Calculated properties

SnNiMgO4 in Imma, No. 74, (110)-oriented surface, terminated by a half layer of Mg over NiSnO4 / r²SCAN+U / γ_surf 1.38 J/m²
Ge3As2Se6 in R-3m, No. 166, (01-18)-oriented surface, terminated by Se over As, from the bulk band edges / r²SCAN+rVV10 / VBM depth below vacuum 4.62 eV
Al2Si2O7 in C2/m, No. 12, Ti_Al defect / HSE (remark: The perfect crystal gains by a distortion that a defect or a carrier set off in another calculation, so it is probably unstable at 0 K, and these numbers are for the undistorted form) / charge-state transition level (0/+) referenced to the VBM 2.85 eV / charge-state transition level (0/+) under the CBM 4.44 eV / charge-state transition level (-/0) referenced to the VBM 5.61 eV / charge-state transition level (-/0) under the CBM 1.68 eV / charge-state transition level (3-/-) referenced to the VBM 6.82 eV / charge-state transition level (3-/-) under the CBM 0.47 eV
CsOH·3H2O in P21/c, interstitial Cs, in the growth that favours it most / r²SCAN+rVV10 with HSE06 band edges / midgap formation energy 1.45 eV
AlRh5Sc2B2 in P4/mbm, No. 127, (110)-oriented surface, terminated by a half layer of Al over ScRh2 / r²SCAN / vacuum work function 4.12 eV
AlICl6 in P21, O on Cl's site, site 2a at 0.19 0.81 0.95, in equilibrium with the phases into which the crystal would decompose / r²SCAN+rVV10 with HSE06 band edges / midgap formation energy 1.10 eV
Hf0.938V0.062O2 in P2_1/c, No. 14, random solid solution / r²SCAN / volume per atom 11.4 Å^3/atom
SnNa2K3P3 in Cmce, No. 64, Al_Sn defect, under the most favorable growth conditions for the defect / r²SCAN+rVV10 with HSE06 band edges (remark: further charges may be stable) / midgap formation energy 0.50 eV
Sc2GeO5 in C2/c, (110) surface, ending in O over 2 O / r²SCAN / energy of occupied surface states above the valence band maximum 0.41 eV / energy separation of unfilled surface states below the conduction-band bottom 0.46 eV / isotropic surface stress f (tensile positive) 0.0 N/m
CdAt in P-3m1, No. 164 / HSE / computed bandgap in the monolayer limit 2.40 eV
alpha-magnesium sulphate, C_O defect, 8f site, fractional coordinates 0, 0.25, 0.06 / r²SCAN with HSE06 band edges / zero-phonon line for electron capture in charge state +1 4.54 eV / reorganization energy for electron capture by the q = +1 defect 1.22 eV / mean phonon energy ħω for electron capture at q = +1 113 meV / lower bound on the HR factor for electron capture at charge +1 10.9 / classical barrier height Eb for radiationless electron capture at defect charge +1 2.25 eV / photoluminescence peak energy for radiative recombination of a conduction-band electron with the defect in charge state +1 3.32 eV
Hg2ZnS3 in Cmc21, Eu on Hg's site, in the growth that favours it most / r²SCAN with HSE06 band edges / defect formation energy ΔHD,q (q = +1, EF = EV) 0.56 eV / defect formation energy ΔHD,q (q = 0, EF = EV) 0.78 eV / defect formation energy ΔHD,q (q = -1, EF = EV) 2.95 eV
Sn3In4O12 in P1, No. 1, (310)-oriented surface, terminated by SnO3 over In3Sn2O6 and, on the other side, terminated by InO3 over In3Sn2O6 / r²SCAN / γ_avg 1.42 J/m² / energy of occupied surface states above the valence band maximum 0.73 eV / mean surface stress (fxx + fyy)/2 (tension positive) 1.9 N/m
MgH4C4O6 in C2/c, (11-1) surface, ending in MgH over 2 O, from the bulk band edges / r²SCAN / CBM depth below vacuum 2.14 eV
ZrO2, F migration by the vacancy mechanism, tetragonal, on O's site, paired with a vacancy of O, charge +1 / RPA+ on r²SCAN's orbitals (remark: At the highest saddle the closed shell isn't the lowest electronic state; r2SCAN's gap at that k-point is only 0.30 eV in one structure, and the RPA is unsure at small gaps; this method missed its lab check) / Em in the (0 0 1) plane 1.77 eV
Ca3Ge2P4 in P2_1/c, No. 14, S_P defect, on the 4e position, fractional coordinates 0.0, 0.56, 0.75 / r²SCAN with HSE06 band edges (remark: further charges may be stable) / charge-state transition level (-/+) referenced to the VBM 1.25 eV / charge-state transition level (-/+) under the CBM 0.13 eV